First-principles data

r²SCAN+SOC run on tetragonal Cu3AsS4, Zn substitutional on As (ZnAs), 1-in-5 replacement finished: density of states within about 0.4 eV of the Fermi energy = 0.389 states/eV per atom